DFT results

LaGa6 (P4/nbm), (101) surface, 11.8 Å film; HSE12s; work function Φ 4.21 eV